First-principles data

- Ru2GeSb (#26): vdW-DF-cx (remark: doubtful: it includes the strain energy of another functional's geometry) formation energy per atom -0.03 eV/atom
- Ba2CaAu (#123): HSE06 B0 19 GPa
- Sn2C (I-4m2): PBEsol density of states within about 0.2 eV of the Fermi energy 0.376 states/eV per atom, Drude plasma energy ħω_p averaged over directions 4.140 eV, unscreened plasma energy in the basal plane 4.371 eV, Drude ħω_p (c-axis component) 3.635 eV, direction-averaged ρλ 19.25 10⁻¹⁶ Ω m², basal-plane ρλ 20.01 10⁻¹⁶ Ω m²
- Li3ReO4 (I-42m), at 10 GPa: HSE06 relative volume change -13.15 %